DFT results

Ce3O8Th (space group Pm-3m) by r²SCAN => nearest neighbours (Ce–O) 2.37 Å, nearest neighbours (Th–O) 2.40 Å
LaSe2Y (space group R3m) by r²SCAN+rVV10 => interband ε2 (3 eV) 2.7, interband ε2 (5 eV) 7.2
Rb2K3LiI6 (space group C2/m) by r²SCAN+rVV10 => mean Bader basin volume (Rb) 29.3 Å³, mean Bader basin volume (K) 23.3 Å³, mean Bader basin volume (Li) 5.1 Å³, mean Bader basin volume (I) 61.9 Å³
CuF3 (space group Im-3) by r²SCAN => shear modulus 45.4 GPa, Young's modulus 110 GPa, Poisson ratio 0.21, density 4.29 g/cm³, hydrostatic bulk modulus 62.2 GPa, universal anisotropy index 1.8
Mo6Se8Tb Chevrel phase by r²SCAN => reflectance (450 nm) 43 %, reflectance (550 nm) 44 %, reflectance (633 nm) 44 %, reflectance (650 nm) 44 %
CMnN2 (space group R-3m) by r²SCAN => field gradient Vzz (Mn) 1.85 ×10²¹ V/m², field gradient's asymmetry (Mn) 0.00, quadrupole coupling size (Mn) 14.8 MHz, highest NQR line (Mn) 4.43 MHz, field gradient Vzz (C) -3.91 ×10²¹ V/m², field gradient's asymmetry (C) 0.00
In7MgSr2 (space group P-4m2) by r²SCAN => mean Bader charge (Sr) 1.40 e, mean Bader charge (Mg) 1.39 e, mean Bader charge (In) -0.60 e
Sr2Pt2Sn (space group Immm) by HSE06 => theoretical band gap 0.0 eV
Cu2MgY (space group Amm2) by r²SCAN => electrons per atom (filled shells, Y 4d) 2.4, band centre from the Fermi level (filled shells, Y 4d) -2.06 eV, electrons per atom (filled shells, Cu 3d) 9.8, band centre from the Fermi level (filled shells, Cu 3d) -3.28 eV
Ag3Ba4Sn (space group Pmm2) by r²SCAN => theoretical band gap 0.0 eV
K3Ag2HP4O14 (space group P-1) by HSE06 => theoretical band gap 2.5 eV
LaZnSn (space group P-6m2) by r²SCAN => volume 26 Å³/atom
CdCeFrSe3 (space group Cmcm) by r²SCAN+rVV10 => electron mass (along a) 12 m_e, electron mass (along c) 25 m_e
C2MnSc (space group P6_3/mmc) by r²SCAN => plasma frequency 2.21 eV, rms Fermi velocity 2.68 ×10⁵ m/s, resistivity times mean free path 28.1 ×10⁻¹⁶ Ω m², lowest plasma frequency 1.96 eV, highest plasma frequency 2.64 eV, resistivity times mean free path along best axis 20.4 ×10⁻¹⁶ Ω m²
Eu3MnO6 (space group R-3) by r²SCAN+U => resistivity times mean free path along worst axis 166 ×10⁻¹⁶ Ω m², spin polarisation of current 100 %
BK3S3 (space group P2_1/c) by r²SCAN+rVV10 => electron effective mass 3.30 m_e
ordered LaNi2In0.5Ga0.5 (space group P-3m1) by r²SCAN => mean Bader charge (La) 1.40 e, mean Bader charge (Ni) -0.63 e, mean Bader charge (In) -0.08 e, mean Bader charge (Ga) -0.20 e
B3ScTa (space group Cmcm) by r²SCAN (remark: metallic, and in good metals electrons carry most of the heat) => bulk over shear modulus 1.08, longitudinal sound speed 8.08 km/s, transverse sound speed 5.20 km/s, mean sound speed 5.71 km/s, Debye temperature 778 K, minimum lattice thermal conductivity 2.2 W/(m K)
C3Ga2N3Ti8 (space group P-3m1) by r²SCAN => resistivity times mean free path along worst axis 52.6 ×10⁻¹⁶ Ω m²
CaF6U (space group Fm-3m) by r²SCAN+U shifted to the HSE06 gap => onset of direct absorption at 10 per μm 6.93 eV, direct absorption at 589 nm 0.00 per μm, efficiency of an ideal solar cell 0.5 μm thick by direct absorption 0.0 %
ullmannite-type PdSSb by r²SCAN => plasma frequency 2.44 eV, rms Fermi velocity 3.61 ×10⁵ m/s, resistivity times mean free path 34.0 ×10⁻¹⁶ Ω m²
Ni4P4Ti5 (space group I4/m) by r²SCAN => absorption of a small sphere in water (400 to 700 nm) 14 μm²/μm³, absorption of a small sphere in water (700 to 1350 nm) 5.7 μm²/μm³
RuSi2Y (space group P2_1/m) by r²SCAN => bulk modulus 140 GPa
Fe2GeSiY (space group I4mm) by r²SCAN => quadrupole coupling size (Ge) 19.9 MHz, highest NQR line (Ge) 3.32 MHz, field gradient Vzz (Si) 2.47 ×10²¹ V/m², field gradient's asymmetry (Si) 0.00